With r2SCAN+rVV10, we obtain for the (230) surface of ZnBe3Te4 (Pmn21) a surface energy of 0.5 J/m².
Calculations on the (100) surface of Al1 Ga1 Hf2 (C2/m) with r2SCAN yield a surface energy of 1.7 J/m².
Calculations on the (001) surface of Pd4Pt2Au3Bi (Imm2) with r2SCAN+rVV10 yield a surface energy of 1.5 J/m².
With r2SCAN+U+rVV10, we obtain for the (02$\bar{2}$1) surface of Cu1 N2 O6 (R$\bar{3}$) a surface energy of 0.2 J/m².
Calculations on the (112) surface of Sr4AcAsSe4 (P4/nmm) with r2SCAN+rVV10 yield a surface energy of 0.7 J/m².
Calculations on the (211) surface of O4 Pt1 Zn2 (Imma) with r2SCAN yield a surface energy of 1.4 J/m².
Calculations on the (10$\bar{1}$0) surface of La1 P3 Zn3 (P6$_3$/mmc) with r2SCAN+rVV10 yield a surface energy of 0.8 J/m².
Calculations on the (001) surface of Ca3 Hf1 O7 Sn1 (Pmc2$_1$) with r2SCAN yield a surface energy of 1.4 J/m².
Calculations on the (213) surface of KZr2N3 (I4/mmm) with r2SCAN yield a surface energy of 1.5 J/m².
With r2SCAN+rVV10, we obtain for the (100) surface of Mg3 Te4 Zn1 (P$\bar{4}$3m) a surface energy of 0.6 J/m².
With r2SCAN+rVV10, we obtain for the (10-1) surface of Ti2Te3S (C2/m) a surface energy of 0.2 J/m².
Calculations on the (221) surface of Si2ON2 (Cmc21) with PBEsol (remark: may be polar) yield a surface energy of 2.5 J/m².